Calculations on Mg_4 cluster on the bare TiSi2(001) surface of the C54 phase (lowest-energy structure lying parallel to the surface) with r2SCAN+rVV10 (remark: the thin slab distorts; the surface is metastable, as it has a lower form) yield a shortest intracluster Mg–Mg distance of 2.93 Å, a d_min to surface Si of 2.64 Å, a net Bader charge of the cluster of 3.74 e, a total Hirshfeld spin moment of the cluster of 0.0 μB and a binding energy of the cluster to the surface, relative to the free cluster in the same frozen geometry (positive if bound) of 6.22 eV.

With r2SCAN+rVV10, we obtain for a supported Mg_2 cluster on bare MgO(100) (lowest-energy structure lying parallel to the surface) a shortest intracluster Mg–Mg distance of 3.17 Å, a d_min to surface O of 2.13 Å, a net Bader charge of the cluster of 0.37 e, a total Hirshfeld spin moment of the cluster of 0.0 μB and a binding energy of the cluster to the surface, relative to the free cluster in the same frozen geometry (positive if bound) of 1.06 eV.

With r2SCAN+rVV10, we obtain for Mg3 cluster on Al(111) (lowest-energy structure lying parallel to the surface) a shortest intracluster Mg–Mg distance of 3.02 Å, a d_min to surface Al of 2.82 Å, a total Hirshfeld spin moment of the cluster of 0.0 μB and a binding energy of the cluster to the surface, relative to the free cluster in the same frozen geometry (positive if bound) of 3.88 eV.